{"compound": "hydroxylated m-HfO2(-111) (2.3 terminal OH/nm², 2.3 bridging OH/nm²)", "system": "MoCl5 adsorbed on a full inhibitor layer of (dimethylamino)trimethylsilane (bound by SiMe3(NMe2) + H* → SiC3H9* + C2H7N; 3.1 per nm²), less one molecule per cell,, supercell area of 1.31 nm²", "method": "transition-state theory on HSE06-D3(BJ)//r2SCAN+rVV10", "remark": "not checked against measurements; the reference layer relaxed to a lower form; with estimated vibrations", "Arrhenius E_des for intact molecular desorption at 400 °C [eV]": 1.58, "decadic logarithm of the molecular desorption rate constant in s⁻¹ at 250 °C": 3.9, "decadic logarithm of the molecular desorption rate constant in s⁻¹ at 400 °C": 7.3, "decadic logarithm of the molecular desorption rate constant in s⁻¹ at 550 °C": 9.5}
{"compound": "clean tungsten (110) surface", "system": "MoF6 adsorbed on a full inhibitor layer of butylphosphonic acid (bound by BuPO3H2 → PC4H10O3* + ½ H2; 5.4 per nm²), less one molecule per cell,, supercell area of 1.48 nm²", "method": "transition-state theory on rev-vdW-DF2//r2SCAN+rVV10", "remark": "not checked against measurements; the reference layer relaxed to a lower form; with estimated vibrations", "Arrhenius E_des for intact molecular desorption at 400 °C [eV]": 2.64, "decadic logarithm of the molecular desorption rate constant in s⁻¹ at 250 °C": -8.9, "decadic logarithm of the molecular desorption rate constant in s⁻¹ at 400 °C": -3.2, "decadic logarithm of the molecular desorption rate constant in s⁻¹ at 550 °C": 0.4}
{"compound": "clean molybdenum (110) surface", "system": "MoO2Cl2 adsorbed on a full inhibitor layer of octylphosphonic acid (bound by OctPO3H2 → PC8H18O3* + ½ H2; 5.9 per nm²), supercell area of 1.54 nm²", "method": "transition-state theory on optB88-vdW//r2SCAN+rVV10", "remark": "not checked against measurements; with estimated vibrations", "Arrhenius E_des for intact molecular desorption at 400 °C [eV]": 0.51, "decadic logarithm of the molecular desorption rate constant in s⁻¹ at 250 °C": 11.5, "decadic logarithm of the molecular desorption rate constant in s⁻¹ at 400 °C": 12.6}
{"compound": "clean cobalt (0001) surface", "system": "dicobalt hexacarbonyl tert-butylacetylene adsorbed, supercell area of 1.47 nm²", "method": "transition-state theory on rev-vdW-DF2//r2SCAN+rVV10", "remark": "this method missed its lab check on desorption", "Arrhenius E_des for intact molecular desorption at 250 °C [eV]": 4.48, "decadic logarithm of the molecular desorption rate constant in s⁻¹ at 150 °C": -32.0, "decadic logarithm of the molecular desorption rate constant in s⁻¹ at 250 °C": -21.8, "decadic logarithm of the molecular desorption rate constant in s⁻¹ at 350 °C": -14.9, "decadic logarithm of the molecular desorption rate constant in s⁻¹ at 450 °C": -9.9}
{"compound": "amorphous SiO2 with 4.1 OH per nm², carrying the product of O-H* + Ru(acac)2(CO)2 → O-Ru(acac)(CO)2* + Hacac", "system": "H2 adsorbed, supercell area of 1.45 nm²", "method": "transition-state theory on HSE06-D3(BJ)//r2SCAN+rVV10", "remark": "not checked against measurements; one patch of a glass that a learned potential made; the precursor's own reaction is doubtful; the slab has a lower form", "Arrhenius E_des for intact molecular desorption at 250 °C [eV]": 0.57, "decadic logarithm of the molecular desorption rate constant in s⁻¹ at 150 °C": 8.7, "decadic logarithm of the molecular desorption rate constant in s⁻¹ at 250 °C": 10.0, "decadic logarithm of the molecular desorption rate constant in s⁻¹ at 350 °C": 10.8, "decadic logarithm of the molecular desorption rate constant in s⁻¹ at 450 °C": 11.5}
{"compound": "non-crystalline Si3N4 with 4.3 surface NH2 and 4.3 surface NH per square nanometer", "system": "bis(ethylcyclopentadienyl)ruthenium adsorbed on a full inhibitor layer of 1,2-ethanedithiol (bound by ethanedithiol + NH2* → C2H5S2* + NH3; 3.4 per nm²), less one molecule per cell,, supercell area of 1.16 nm²", "method": "transition-state theory on optB88-vdW//r2SCAN+rVV10", "remark": "not checked against measurements; one patch of a glass that a learned potential made; the reference layer relaxed to a lower form; the slab has a lower form; with estimated vibrations", "Arrhenius E_des for intact molecular desorption at 250 °C [eV]": 0.99, "decadic logarithm of the molecular desorption rate constant in s⁻¹ at 150 °C": 6.4, "decadic logarithm of the molecular desorption rate constant in s⁻¹ at 250 °C": 8.7, "decadic logarithm of the molecular desorption rate constant in s⁻¹ at 350 °C": 10.2}
{"compound": "bare Ru(0001)", "system": "dicobalt hexacarbonyl tert-butylacetylene adsorbed on a full inhibitor layer of (dimethylamino)trimethylsilane (bound by SiMe3(NMe2) → SiC5H14N* + ½ H2; 1.9 per nm²), less one molecule per cell,, 1.57 nm² cell", "method": "transition-state theory on r2SCAN+rVV10", "remark": "not checked against measurements; with estimated vibrations", "Arrhenius E_des for intact molecular desorption at 250 °C [eV]": 7.84, "lg(A/s⁻¹) for desorption of the undissociated molecule, T = 250 °C": 22.6, "decadic logarithm of the molecular desorption rate constant in s⁻¹ at 150 °C": -70.7, "decadic logarithm of the molecular desorption rate constant in s⁻¹ at 250 °C": -52.9, "decadic logarithm of the molecular desorption rate constant in s⁻¹ at 350 °C": -40.8}
{"compound": "clean (100)-oriented TiN surface", "system": "tris(cyclopentadienyl)lanthanum adsorbed, supercell area of 1.16 nm²", "method": "transition-state theory on rev-vdW-DF2//r2SCAN+rVV10", "remark": "not checked against measurements", "Arrhenius E_des for intact molecular desorption at 250 °C [eV]": 0.91, "decadic logarithm of the molecular desorption rate constant in s⁻¹ at 150 °C": 7.6, "decadic logarithm of the molecular desorption rate constant in s⁻¹ at 250 °C": 9.7, "decadic logarithm of the molecular desorption rate constant in s⁻¹ at 350 °C": 11.1, "decadic logarithm of the molecular desorption rate constant in s⁻¹ at 450 °C": 12.1}